DFT results

crystal; space group; theory; density of states within about 0.4 eV of the Fermi level [states/eV per atom]
Ge3PbSi3Sn; Pm; r²SCAN; 0.061